1. IrCu₇ (P4/mmm), neutral V_{Ir} center, 32-atom cell, Cu-rich: PET-OMAD-S (machine-learned potential) E_f 1.17 eV
2. SnSb₂S₂Te₂ (R3m), neutral V_{Sn} center, 28-atom cell, from the pure elements: PET-MAD-S 1.6 (machine-learned potential) (remark: doubtful: it includes the strain energy of another functional's geometry) E_f 1.42 eV
3. TiMoS₃Se (P3m1), neutral Mo_{Se} center (next to 3 Mo), 36-atom cell, from the pure elements: rev-vdW-DF2 E_f 3.59 eV
4. C (Fd-3m), neutral H interstitial, 32-atom cell, from the pure elements: PBE+D3(BJ) (remark: doubtful: it includes the strain energy of another functional's geometry) E_f 4.87 eV
5. ordered Sc₀.₅Ga₀.₅N (Cm), neutral Oᵢ center, under +1% of biaxial strain in the (11-20) plane, 32-atom cell, from the pure elements: SevenNet-0 (machine-learned potential) E_f -0.30 eV
6. ordered Si₀.₅Ge₀.₅O₂ (Cmmm), neutral Ge_{Si} center, 24-atom cell, from the pure elements: PBEsol+D3 (remark: doubtful: it includes the strain energy of another functional's geometry) E_f 3.39 eV
7. wurtzite CdS (P63mc), neutral Cd vacancy, 36-atom cell, Cd-rich: PBE+D3(BJ) (remark: doubtful: it includes the strain energy of another functional's geometry) E_f 4.26 eV
8. fcc hafnium, neutral V_{Hf} center, 27-atom cell, from the pure elements: DFT (r2SCAN) (remark: doubtful: it includes the strain energy of another functional's geometry) E_f 2.30 eV [lab value: Hf (α (hcp), P63/mmc): vacancy formation energy 2.45 eV]
9. MgCdZnO3 (Cm), neutral H interstitial, 36-atom cell, from the pure elements: DFT-PBEsol E_f 0.48 eV
10. ordered Mg₀.₅Zn₀.₅O (P3m1), neutral Oᵢ center, 36-atom cell, from the pure elements: DFT-PBE (remark: doubtful: it includes the strain energy of another functional's geometry) E_f 2.03 eV
11. ZrTa₃C₄ (Pm3̄m), neutral V_{Ta} center, 32-atom cell, from the pure elements: DFT-PBEsol E_f 5.15 eV
12. LiMg₇ (P6̄m2), neutral Mg_{Li} center, under +0.5% of biaxial strain in the (0001) plane, 48-atom cell, Li-rich: DFT (LDA) (remark: doubtful: it includes the strain energy of another functional's geometry) E_f 0.09 eV
13. ordered AlAs₀.₅Sb₀.₅ (P4̄m2), neutral Al_{As} center, 32-atom cell, from the pure elements: RPBE (remark: doubtful: it includes the strain energy of another functional's geometry) E_f 2.99 eV
14. YGaSc₄N₆ (P2/m), neutral Y_{Sc} center (site 1 of 2), 24-atom cell, from the pure elements: DFT-PBE E_f 0.57 eV
15. Mg₂AlB₆ (P6/mmm), neutral Nᵢ center, 36-atom cell, from the pure elements: DFT-PBEsol E_f 1.21 eV
16. Ga₅AlP₃As₃ (Pm), neutral V_{P} center (site 1 of 3), 24-atom cell, from the pure elements: PET-MAD-S 1.6 (machine-learned potential) E_f 3.56 eV